formula & space group & system & theory & result & measured \\
\hline
Sn2S3 & - & sheet & HSE & lattice parameter a 3.699 Å; unit cell dimension b 10.66 Å; thickness d from the bottommost to the topmost atom 3.780 Å & - \\
C15 Mo2Zr & Fd-3m & - & r²SCAN & lattice parameter a 7.596 Å & a = 7.589 Å (C15 Laves, polycrystal, X-ray diffraction) \\
ordered Ge0.5Si0.5O2 & P21/c & - & r²SCAN & lattice parameter a 5.104 Å; unit cell dimension b 4.308 Å; unit cell dimension c 5.104 Å; ρ_calc 5.335 g/cm³; nearest-neighbor distance averaged over all atoms 1.783 Å; angle between the a and c axes of the conventional cell 114.0 ° & - \\
LaO4Ta & Cmc21 & point defect Pt_{Ta}, 1 of 4 replaced & HSE & lattice parameter a 3.905 Å; unit cell dimension b 14.76 Å; unit cell dimension c 5.611 Å; avg. dopant–NN distance (6 neighbors) 1.977 Å; volumetric strain based on volume per atom -1.650 % & - \\
ordered In0.75Ga0.25Se & P-6m2 & point defect P_{Se} (site 1 of 4), 1 of 24 replaced & r2SCAN+D3(BJ) & lattice parameter a 3.951 Å; unit cell dimension c 33.23 Å; avg. dopant–NN distance (3 neighbors) 2.361 Å; volumetric strain based on volume per atom -0.902 % & - \\
Sr2AlBiO6 & I4/m & - & HSE & lattice parameter a 5.559 Å; unit cell dimension c 8.030 Å; ρ_calc 6.788 g/cm³; nearest-neighbor distance averaged over all atoms 2.073 Å; minimum distance between any two atoms 1.918 Å & - \\
HgTe & P3221 & Pt substituting for Hg, 1 in 12 & r²SCAN & lattice parameter a 4.565 Å; unit cell dimension c 10.42 Å; avg. dopant–NN distance (2 neighbors) 2.629 Å; volumetric strain based on volume per atom -4.261 % & - \\
A15 AuV3 & - & point defect Ag_{V}, 1 of 24 replaced & r²SCAN & lattice parameter a 4.853 Å; avg. dopant–NN distance (14 neighbors) 2.857 Å; volumetric strain based on volume per atom 0.796 % & - \\
InO2Sc3 & Pmmn & - & r²SCAN & lattice parameter a 3.511 Å; unit cell dimension b 10.64 Å; unit cell dimension c 5.778 Å & - \\
AlAs6Ga2In3 & Pm & point defect Ge_{As} (site 4 of 6), 1 of 24 replaced & r²SCAN & lattice parameter a 7.195 Å; unit cell dimension b 4.154 Å; unit cell dimension c 10.26 Å; avg. dopant–NN distance (4 neighbors) 2.525 Å; volumetric strain based on volume per atom 0.002 % & - \\
Ga6InSb7 & P1 & - & r²SCAN & lattice parameter a 4.381 Å; unit cell dimension b 9.787 Å; unit cell dimension c 10.72 Å & - \\
Cd2MgSe6Zn3 & P3m1 & - & r²SCAN & lattice parameter a 4.135 Å; unit cell dimension c 20.51 Å & - \\
Sb2Ti8Zn & C2/m & - & r²SCAN & lattice parameter a 14.94 Å; unit cell dimension b 4.016 Å; unit cell dimension c 6.940 Å; ρ_calc 5.924 g/cm³; nearest-neighbor distance averaged over all atoms 2.773 Å; angle between the a and c axes of the conventional cell 111.4 ° & - \\
SeV & Cmcm & point defect Co_{V}, 1 of 16 replaced & r²SCAN & lattice parameter a 3.829 Å; unit cell dimension b 6.403 Å; unit cell dimension c 5.989 Å; avg. dopant–NN distance (6 neighbors) 2.621 Å; volumetric strain based on volume per atom -0.513 % & - \\
AgBaGaMg & R3m & - & r²SCAN & lattice parameter a 4.736 Å; unit cell dimension c 17.57 Å & - \\
CrLiO4Rb & P31c & point defect F_{O} (5-fold site), 4.17% F doping & r²SCAN & lattice parameter a 5.383 Å; unit cell dimension c 9.164 Å; mean separation between the doped site and its nearest neighbour (NN) 1.822 Å; volumetric strain based on volume per atom 0.415 % & - \\